formula; system; functional; remark; areal number density of film Hf to electrode Rh contacts [per nm²]; shortest contact distance between film Hf and electrode Rh atoms [Å]; avg. contact length, film Hf to electrode Rh [Å]
polar orthorhombic Hf0.5Zr0.5O2(111) thin film (space group Pca2_1) with rhodium (111) top and bottom electrodes shorted together; 6 cation planes thick, ordered alloy, fcc Rh strained to fit the film, abrupt single-domain model, polarization counted from cubic fluorite, with 1/2 F added for each outermost cation at its top interface, polarized toward the top interface, at the interface that the polarization points away from; r²SCAN+rVV10; "not checked against measurements; the film became distorted at an interface"; 15.5; 2.95; 3.40